DFT results

Within r2SCAN+D3(BJ), an isolated sheet of monoclinic WMoSSe₃ (P2₁/m) (4 layers) is found to have an E_vac − E_CBM of 3.9 eV.

the (100) orthorhombic SrNbO₃ surface (8.5 Å film) was studied in r2SCAN+rVV10, where its workfunction equals 2.9 eV.

Within DFT-r2SCAN, an Y-on-Ba substitution (Y_Ba) in orthorhombic BaSc₂ZrO₆ (Pmn2₁) (1 in 4) is found to have a total spin moment per cell of 1 μB and a max. atomic spin moment m_s of 0.246 μB.

Within DFT-PBEsol, a Ti-on-Sc substitution (Ti_Sc) in tetragonal SrScSb (P4/nmm) (1 in 8) (remark: doubtful) is found to have a spin polarization near the Fermi level of 7.87 %, a total spin moment per cell of 0.115 μB and a max. atomic spin moment m_s of 1.414 μB.